Computed values

According to MACE-MPA-0 (machine-learned potential), YSc2N3 (P-3m1) has an elastic constant C44 of 145.4 GPa, a Poisson's ratio (Hill average) of 0.191, a longitudinal speed of sound in a polycrystal of 8.871 km/s, a transverse speed of sound in a polycrystal of 5.485 km/s and an elastic Debye temperature of 773.5 K.
At the DFT-r2SCAN level, AlAsGaN (P3m1) (-3% (0001) biaxial strain, out-of-plane dimension fixed) shows a mean distance to the nearest neighbour of 2.029 Å, a shortest distance from N to its first shell of neighbours of 1.864 Å and a longest distance from N to its first shell of neighbours of 1.864 Å.
According to DFT-PBE, AlAsGaSb (Pmm2) (remark: without LO-TO splitting) has a highest zone-center phonon of 339 cm⁻¹.
According to PET-OMat-S (machine-learned potential), GeTi3 (Pm-3n) has a formation energy of -0.41 eV per atom.
According to GW (G₀W₀@PBEsol), silicon carbide (P3m1) (sheared by +1.12% between the [0001] and [1-100] axes) has a calculated smallest direct gap of 3.771 eV. Experiment gives unstrained SiC (cubic, F-43m) a smallest direct gap of 6.0 eV (300 K).
At the DFT-PBEsol level, HfO8TiV2 (Pm) ((001)-plane biaxial strain: -1%) shows a lattice constant a of 5.801 Å, a lattice constant b of 3.760 Å, a lattice constant c of 9.070 Å, a density of 3.830 g/cm³, a mean distance to the nearest neighbour of 1.825 Å and a shortest distance from Hf to its first shell of neighbours of 1.915 Å.
According to DFT-PBE, Cu2GaO4Sc (P-3m1) has an elastic constant C33 of 395.6 GPa, an elastic constant C44 of 24.09 GPa, a Poisson's ratio (Hill average) of 0.342, a longitudinal speed of sound in a polycrystal of 6.275 km/s, a transverse speed of sound in a polycrystal of 3.072 km/s and an elastic Debye temperature of 445.0 K.
According to DFT-PBE, cesium strontium bromide (Pnma) ((001)-plane biaxial strain: +3%) has a lattice constant a of 8.808 Å, a lattice constant b of 12.27 Å, a lattice constant c of 8.014 Å, a density of 3.529 g/cm³, a mean distance to the nearest neighbour of 3.210 Å and a shortest distance from Cs to its first shell of neighbours of 3.743 Å.
At the PBEsol+U level, Li2CoMn3O8 (R3m) (+1% biaxial strain in the (0001) plane) shows a largest spin moment on one atom of 3.064 μB.
At the PET-OMat-S (machine-learned potential) level, RbP2BiSe6 (P21) shows a shear modulus (Hill average) of 5.25 GPa, a Young's modulus (Hill average) of 13.83 GPa, a Poisson's ratio (Hill average) of 0.316, a longitudinal speed of sound in a polycrystal of 2.086 km/s, a transverse speed of sound in a polycrystal of 1.081 km/s and an elastic Debye temperature of 115.1 K.
According to MACE-MPA-0 (machine-learned potential), Cd2Pt (Fm-3m) has a volume of 22.3 Å³ per atom.
At the DFT-PBE level, Ba2O6SnTi (Pmm2) ((100)-plane biaxial strain: +2.4%) shows a calculated band gap of 1.34 eV.
According to DFT-PBE, HZO (P-4m2) ((001)-plane biaxial strain: -1.6%) has a calculated smallest direct gap of 4.445 eV.
At the GFN1-xTB (tight binding) level, ZrS2 (P42/nmc) shows a calculated smallest direct gap of 0.726 eV.
According to DFT (LDA), Ge4SSe2Te (Pm) (uniaxial ε_[010] = +4.5%, ε_⊥ = 0) has a hole mass (harmonic mean over directions) of 0.478 m_e.
According to revPBE, CdF6Sn (R-3) (remark: doubtful) has a hole mass (harmonic mean over directions) of 3.228 m_e.